With DFT (PBE), we obtain for GeSiN2O (P21) (-1.2% (001) biaxial strain) a strain energy Es of 2.963 meV per atom and an average in-plane stress (tensile positive) of -3.029 GPa.

Calculations on Cu2CdSnO4 (C2/m) (-1.2% (100) biaxial strain) with DFT (PBEsol) yield a strain energy Es of 2.432 meV per atom and an average in-plane stress (tensile positive) of -2.109 GPa.

Calculations on a freestanding sheet of WMoTe4 (uniaxially strained by +1.5% along a shortest lattice vector) with PET-OMat-S (machine-learned potential) yield a strain energy Es of 1.884 meV per atom and a uniaxial stress as force per unit width (positive for tension) of 1.085 N/m.

With PET-MAD-S 1.6 (machine-learned potential), we obtain for GeSi3O8 (C2/m) (-1% uniaxial strain along [001]) a strain energy Es of 0.724 meV per atom and a tension-positive uniaxial stress of -2.979 GPa.

Calculations on a freestanding sheet of GeSSe (in-plane εxx = εyy = +1.5%) with DFT (LDA) yield a strain energy Es of 5.536 meV per atom and a mean in-plane 2D stress (positive = tensile) of 1.658 N/m.

Calculations on HfZr3Se8 (C2/m) (+2.4% uniaxial deformation along [100]) with PET-OMat-S (machine-learned potential) yield a strain energy Es of 2.413 meV per atom and a tension-positive uniaxial stress of 1.188 GPa.

Calculations on SrCaHf2O6 (I-42m) (-1.2% (001) biaxial strain) with PET-MAD-S 1.6 (machine-learned potential) yield a strain energy Es of 3.862 meV per atom and an average in-plane stress (tensile positive) of -3.952 GPa.

Calculations on SnGe2N4 (P21/m) (-1% biaxial strain in the (100) plane) with DFT (PBEsol) yield a strain energy Es of 2.286 meV per atom and an average in-plane stress (tensile positive) of -2.548 GPa.